formula & system & theory & remark & harmonic O-H stretch wavenumber [cm-1] & O-H bond length [Å] & Bader charge of H [e] \\
\hline
H_i in a-In-La-O (In:La = 5:1) & charge +1, hydroxyl O bonded to In at 2.10 and 2.29 Å and La at 2.63 Å, next O at 1.58 Å from H & DFT (r2SCAN) & a learned potential made the glass; this method's wavenumbers just missed their lab check & 2833 & 1.008 & 0.62 \\
V_O+H complex in a-InSnO with In:Sn = 9:1 & charge +1, H bonded to an O whose neighbours are Sn at 2.14 Å, In at 2.21 Å, In at 2.61 Å, next O at 2.72 Å from the H & DFT (r2SCAN) & a learned potential made the glass; this method's wavenumbers just missed their lab check & 3444 & 0.976 & 0.52 \\
interstitial H in amorphous In-Al oxide (In:Al = 2:1) & charge +1, as a hydroxyl whose O is bonded to Al at 1.97 Å, In at 2.25 Å, In at 2.60 Å, with the next O 2.4 Å from H & DFT (r2SCAN) & a learned potential made the glass; this method's wavenumbers just missed their lab check & 3664 & 0.969 & 0.56 \\
interstitial H in amorphous In-Ga-Mg oxide (In:Ga:Mg = 1:1:1) & charge +1, as a hydroxyl whose O is bonded to Mg at 2.03 Å, In at 2.17 Å, In at 2.19 Å, with the next O 1.91 Å from H & DFT (r2SCAN) & a learned potential made the glass; this method's wavenumbers just missed their lab check & 3434 & 0.980 & 0.61 \\
H_i in a-In-Y-O (In:Y = 5:1) & hydroxyl O bridging two In at 2.13 and 2.44 Å and one Y at 2.43 Å, 1.81 Å between H and the next-closest O, defect in the +1 state & DFT (r2SCAN) & a learned potential made the glass; this method's wavenumbers just missed their lab check & 3362 & 0.982 & 0.59 \\
H at an interstitial site in amorphous In-Sn-Zn oxide (In:Sn:Zn = 3:1:2 at. ratio) & charge -1, hydroxyl O bonded to Zn at 1.97 and 2.11 Å and In at 2.28 Å, next O at 2.19 Å from H & DFT (r2SCAN) & a learned potential made the glass; this method's wavenumbers just missed their lab check & 3693 & 0.968 & 0.57 \\
interstitial H in amorphous Sn-Zn oxide (Sn:Zn = 1:2) & charge +1, as a hydroxyl whose O is bonded to Zn at 2.07 Å, Sn at 2.14 Å, Sn at 2.28 Å, with the next O 1.57 Å from H & DFT (r2SCAN) & a learned potential made the glass; this method's wavenumbers just missed their lab check & 2646 & 1.021 & 0.63 \\
H at an interstitial site in amorphous In-Sn-Zn oxide (In:Sn:Zn = 4:1:1 at. ratio) & charge +1 (hydroxyl), O–In bond lengths 2.10 and 2.20 Å, H to next O 1.66 Å & DFT (r2SCAN) & a learned potential made the glass; this method's wavenumbers just missed their lab check & 3146 & 0.991 & 0.60 \\